Calculated properties

rhombohedral Al$_4$NiAg$_2$ (space group R-3m, No. 166) by PBEsol -> bulk modulus 114 GPa
tetragonal AlAgGeSe$_4$ (space group I-4, No. 82) by HSE06 -> mean electron mass 0.21 electron masses
cubic ZnPtTaLi (space group F-43m, No. 216) by LDA -> hole mass (harmonic mean over directions) 0.279 m_e, shear modulus (Hill average) 81.87 GPa, Young's modulus (Hill average) 214.1 GPa, elastic constant C11 235.7 GPa, elastic constant C12 160.5 GPa
cubic Cu$_{16}$Rh$_4$TiTa$_3$ (space group P-43m, No. 215), 6 GPa by PBEsol -> volume 12.2 Å³ per atom
orthorhombic TaTlF$_8$ (space group Amm2, No. 38) by r²SCAN (remark: doubtful: two programs disagree under PBEsol) -> refractive index at 193 nm 1.733, extinction coefficient at 193 nm 0.312
orthorhombic Al$_3$Co$_3$MoW (space group Pmm2, No. 25) by HSE06 -> net moment 0.77 μB per atom
portlandite (CaH$_2$O$_2$) by HSE06 -> computed band gap 6.13 eV
orthorhombic AgCuS (silver copper sulfide) (space group Cmcm, No. 63), (001) biaxial strain, ε = -3% by r²SCAN (remark: doubtful) -> strain normal to the (001) plane 2.702 %
SrSn2NiF8 (space group P2/m) by HISS -> largest spin moment on one atom 1.809 μB
trigonal Cs$_3$ClBr$_2$ (space group P-3m1, No. 164) by MACE-MPA-0+D3(BJ) (machine-learned potential) -> bulk modulus 14 GPa
SrCdSSe (space group R3m) by HSE06 -> volume 25.1 Å³ per atom
rhombohedral Pd$_3$SeS$_5$ (space group R3, No. 146), (0001) biaxial strain, ε = -1% by HSE06+D3(BJ) -> computed band gap 0.00 eV
monoclinic AsSb (space group P2$_1$/m, No. 11) by RPA@r²SCAN -> energy relative to the C2/m structure 61.36 meV/atom
Sn7S2Se2Te3 (space group C2/m) by r²SCAN -> density 5.930 g/cm³, mean distance to the nearest neighbour 2.944 Å, lattice constant a 19.13 Å, lattice constant b 4.310 Å, lattice constant c 10.49 Å, β of the conventional cell 111.5 °
orthorhombic ordered In$_{0.25}$Al$_{0.75}$P$_{0.75}$Sb$_{0.25}$ (space group Pmm2, No. 25) by r²SCAN -> density 3.584 g/cm³, mean distance to the nearest neighbour 2.448 Å, lattice constant a 4.064 Å, lattice constant b 4.065 Å, lattice constant c 11.51 Å, mean distance from the Sb site to its 4 nearest neighbours 2.612 Å
tetragonal Sr$_3$Al$_2$O$_6$ (tristrontium aluminate) (space group I4/mmm, No. 139), (100) biaxial strain, ε = -1.2% by PBEsol -> hole mass (harmonic mean over directions) 1.054 m_e, energy relative to the unstrained cell 2.265 meV/atom, mean in-plane stress, positive in tension -2.362 GPa
InGeTe3 (space group P-31m), -0.5% biaxial strain in the (0001) plane by r²SCAN+rVV10 -> volume 31.8 Å³ per atom
NbW4Mo (space group C2/m) by HSE06 -> lowest optical phonon at the zone centre (negative if imaginary) 153.4 cm⁻¹
orthorhombic GaMnAg$_2$Se$_4$ (space group Aem2, No. 39) by r²SCAN (remark: doubtful: it includes the strain energy of another functional's geometry) -> energy of formation -0.49 eV per atom
trigonal Cd$_2$Ag$_2$ScLaP$_4$ (space group P3m1, No. 156) by r²SCAN -> computed band gap 0.75 eV
trigonal Ni$_3$Pd$_2$Co$_3$ (space group P3m1, No. 156) by RPA@PBEsol (remark: doubtful: it includes the strain energy of another functional's geometry) -> energy of formation 0.03 eV per atom
Al₃BiTe₂ (space group #139) by vdW-DF3-opt1 -> density of states within about 0.2 eV of the Fermi level 0.330 states/eV per atom
monoclinic Si$_2$HCl$_5$ (space group P2$_1$/c, No. 14), 1 GPa by HSEsol -> computed band gap 5.81 eV
Cu4GeSb3 (space group Pm-3m) by r²SCAN -> energy of formation 0.25 eV per atom